Computed values

one Hf atom on free-standing graphene with a six-atom hole (one ring) whose 6 rim atoms each carry one H was studied in r²SCAN+rVV10 (remark: this method missed its lab check; a lower state that displaces an atom of the sheet isn't counted), where its binding energy at the most stable site, relative to the free atom (positive = bound) equals 2.24 eV, its energy relative to bulk Hf at its deepest site equals 4.45 eV and its energy at the most stable site relative to an adatom on the pristine sheet equals -0.60 eV.
one Ag atom on free-standing monolayer 1H-MoS2 with one S vacancy in the upper face, at 6% biaxial tension was studied in HSE06+rVV10 on r²SCAN+rVV10 geometries (remark: the same calculation in r2SCAN+rVV10 missed its lab check), where its binding energy at the most stable site, relative to the free atom (positive = bound) equals 2.78 eV, its transition-state energy for penetration relative to the free atom equals -1.08 eV, its energy at the most stable site relative to an adatom on the pristine sheet equals -1.20 eV and its energy change from an adatom on the pristine sheet to the transition state for crossing the sheet equals 0.50 eV.
one Fe atom on free-standing monolayer 1H-WSe2 with a vacancy of one W and all its six Se neighbours was studied in rev-vdW-DF2 on r²SCAN+rVV10 geometries (remark: the same calculation in r2SCAN+rVV10 missed its lab check; the empty opening is metastable), where its binding energy at the most stable site, relative to the free atom (positive = bound) equals 5.34 eV and its energy at the most stable site relative to an adatom on the pristine sheet equals -3.80 eV.
Within RPBE on r²SCAN+rVV10 geometries, one Ag atom on free-standing monolayer 1H-WS2 with O in place of one S of the upper face (remark: the same calculation in r2SCAN+rVV10 missed its lab check) is found to have a binding energy at the most stable site, relative to the free atom (positive = bound) of -0.03 eV, a transition-state energy for penetration relative to the free atom of 7.88 eV, an energy at the most stable site relative to an adatom on the pristine sheet of 0.06 eV and an energy change from an adatom on the pristine sheet to the transition state for crossing the sheet of 7.91 eV.
one Re atom on free-standing graphene with a six-atom hole (one ring) whose 6 rim atoms are replaced by N was studied in HSE06+rVV10 on r²SCAN+rVV10 geometries (remark: the same calculation in r2SCAN+rVV10 missed its lab check; a second code binds it more weakly), where its binding energy at the most stable site, relative to the free atom (positive = bound) equals 3.92 eV.
Within r²SCAN+rVV10, Pt single atom on defective free-standing 1H-MoSe<sub>2</sub> monolayer with one missing Mo atom (remark: this method missed its lab check) is found to have a binding energy at the most stable site, relative to the free atom (positive = bound) of 8.38 eV, a transition-state energy for penetration relative to the free atom of -8.19 eV, an energy relative to bulk Pt at its deepest site of -2.27 eV, a transition-state energy for passing through the sheet, relative to bulk Pt of -2.08 eV, an energy at the most stable site relative to an adatom on the pristine sheet of -5.39 eV and an energy change from an adatom on the pristine sheet to the transition state for crossing the sheet of -5.21 eV.
a lone cesium (Cs) atom on free-standing monolayer hexagonal BN with a single B vacancy whose 3 surrounding atoms are O-substituted was studied in RPBE on r²SCAN+rVV10 geometries (remark: the same calculation in r2SCAN+rVV10 missed its lab check), where its binding energy at the most stable site, relative to the free atom (positive = bound) equals -0.01 eV, its transition-state energy for penetration relative to the free atom equals 6.79 eV, its energy at the most stable site relative to an adatom on the pristine sheet equals -0.09 eV and its energy change from an adatom on the pristine sheet to the transition state for crossing the sheet equals 6.70 eV.
Within RPBE on rescaled r²SCAN geometries, the substitutional Ag-Cl pair (both on Cu sites) in copper (Cu) [No. 225] (108-site supercell, 2.82 Å apart, on lattice sites 2.53 Å apart, sharing no host neighbours) (remark: the same calculation in r2SCAN missed its lab check on indium's pairs in Cu and Ag) is found to have a pair binding energy (positive when binding is favorable) of 0.093 eV.
one magnesium atom on an unsupported 1H-phase NbS<sub>2</sub> monolayer with one sulfur vacancy on the upper side was studied in r²SCAN+rVV10 on rev-vdW-DF2 geometries (remark: this method missed its lab check; noisy, as this method makes the sheet falsely magnetic; a site away from the opening is lower), where its binding energy at the most stable site, relative to the free atom (positive = bound) equals 2.48 eV and its energy at the most stable site relative to an adatom on the pristine sheet equals 0.55 eV.
Within rev-vdW-DF2 on r²SCAN+rVV10 geometries, one Na atom on free-standing pristine monolayer h-BN, at 2% biaxial tension (remark: the same calculation in r2SCAN+rVV10 missed its lab check) is found to have a binding energy at the most stable site, relative to the free atom (positive = bound) of 0.15 eV and a transition-state energy for penetration relative to the free atom of 9.07 eV.
Within r²SCAN+rVV10, one Li atom on free-standing monolayer 1H-MoTe2 with O in place of one Te of the upper face (remark: this method missed its lab check) is found to have a binding energy at the most stable site, relative to the free atom (positive = bound) of 2.34 eV, a transition-state energy for penetration relative to the free atom of 0.43 eV, an energy relative to bulk Li at its deepest site of -0.72 eV, a transition-state energy for passing through the sheet, relative to bulk Li of 2.06 eV, an energy at the most stable site relative to an adatom on the pristine sheet of -0.85 eV and an energy change from an adatom on the pristine sheet to the transition state for crossing the sheet of 1.92 eV.
one calcium atom on an unsupported, defect-free monolayer of 1T-HfSe<sub>2</sub> was studied in RPBE on r²SCAN+rVV10 geometries (remark: the same calculation in r2SCAN+rVV10 missed its lab check; may not be converged), where its binding energy at the most stable site, relative to the free atom (positive = bound) equals 2.76 eV and its transition-state energy for penetration relative to the free atom equals 1.18 eV.
a single In adatom on free-standing monolayer h-BN with an H-terminated six-atom ring vacancy (6 rim atoms, one H each) was studied in HSE06+rVV10 on r²SCAN+rVV10 geometries (remark: the same calculation in r2SCAN+rVV10 missed its lab check), where its binding energy at the most stable site, relative to the free atom (positive = bound) equals 0.48 eV, its transition-state energy for penetration relative to the free atom equals 1.06 eV, its energy at the most stable site relative to an adatom on the pristine sheet equals -0.17 eV and its energy change from an adatom on the pristine sheet to the transition state for crossing the sheet equals 1.37 eV.
The Ru-Ru pair (Ru on Al's site) in Al [Fm-3m] (108-site supercell) was studied in PBEsol on rescaled r²SCAN geometries (remark: the same calculation in r2SCAN missed its lab check on indium's pairs in Cu and Ag; takes r2SCAN's k-mesh correction, which is too large for this functional; the interaction reaches far, so further shells and periodic images may matter; may not be converged with the k-mesh), where its E<sub>b</sub> of the most stable configuration found (E<sub>b</sub> > 0 for attraction) equals 0.199 eV.
Within r²SCAN+rVV10, an K atom adsorbed on free-standing graphene containing a divacancy with 4 O-for-C substitutions around its edge (remark: this method missed its lab check) is found to have a binding energy at the most stable site, relative to the free atom (positive = bound) of 2.01 eV, a transition-state energy for penetration relative to the free atom of 1.49 eV, an energy relative to bulk K at its deepest site of -1.09 eV, a transition-state energy for passing through the sheet, relative to bulk K of 2.41 eV, an energy at the most stable site relative to an adatom on the pristine sheet of -0.55 eV and an energy change from an adatom on the pristine sheet to the transition state for crossing the sheet of 2.95 eV.
one Cl atom on free-standing graphene with a six-atom hole (one ring) whose 6 rim atoms are replaced by N was studied in HSE06-D3(BJ) on r²SCAN+rVV10 geometries (remark: barely checked against measurements), where its binding energy at the most stable site (relative to the free atom, positive if bound) equals 0.44 eV and its energy relative to ½ Cl2 (at its deepest site) equals 0.87 eV.